Calculated properties

vdW-DF3-opt1 run on Cr3Si-type Nb3Si, calcium substituting for niobium (Ca_Nb), 1 in every 24 substituted finished: average DOS within approximately ±0.4 eV of the Fermi level = 0.993 states/eV per atom
DFT (PBEsol) run on rutile IrO2, carbon substituting for oxygen (C_O), x_C = 3.12% finished: average DOS within approximately ±0.4 eV of the Fermi level = 0.460 states/eV per atom
DFT (r2SCAN) run on CuNiPd in I4mm, no. 107, neutral copper-on-nickel antisite (Cu_Ni), 27 atoms per supercell finished: average DOS within approximately ±0.4 eV of the Fermi level = 0.863 states/eV per atom, degree of spin polarisation around EF = -57.81 %, largest on-site spin moment = 0.738 μB
BEEF-vdW run on CoGa2Mn in P4/mmm, no. 123, nickel substituting for cobalt (Ni_Co), 1 in every 8 substituted finished: average DOS within approximately ±0.4 eV of the Fermi level = 0.532 states/eV per atom, degree of spin polarisation around EF = -17.85 %, cell spin magnetic moment = 19.41 μB, largest on-site spin moment = 2.754 μB
r2SCAN+SOC run on Hf3Zr2Ge3 in P63/mcm, Ti substituting for Zr, 1 in 8 finished: average DOS within approximately ±0.4 eV of the Fermi level = 0.489 states/eV per atom
optB86b-vdW run on AlLiMoOs in F-43m, no. 216 finished: average DOS within approximately ±0.4 eV of the Fermi level = 0.228 states/eV per atom
hybrid DFT (HSE06) run on Nb6CP2 in C2/m, Ta substituting for Nb (14-fold site), 1 in 18 finished: average DOS within approximately ±0.4 eV of the Fermi level = 0.348 states/eV per atom
hybrid DFT (HSE06) run on CMo4N4Ta in P3m1, no. 156, oxygen substituting for carbon (O_C), 1 in every 4 substituted finished: average DOS within approximately ±0.4 eV of the Fermi level = 0.332 states/eV per atom
r2SCAN+SOC run on ordered W0.875Mo0.125N in P2, no. 3 finished: average DOS within approximately ±0.4 eV of the Fermi level = 0.515 states/eV per atom
DFT (r2SCAN) run on CdI2-type PdTe2, niobium substituting for palladium (Nb_Pd), 1 in every 9 substituted finished: average DOS within approximately ±0.4 eV of the Fermi level = 0.476 states/eV per atom
HSE06+D3(BJ) run on Hf3S2Te4 in P3m1, no. 156, arsenic substituting for tellurium (As_Te) (site 1 of 4), 1 in every 16 substituted finished: average DOS within approximately ±0.4 eV of the Fermi level = 0.118 states/eV per atom
hybrid DFT (HSE06) run on Ti2TaNb3 in P-1 finished: average DOS within approximately ±0.4 eV of the Fermi level = 1.134 states/eV per atom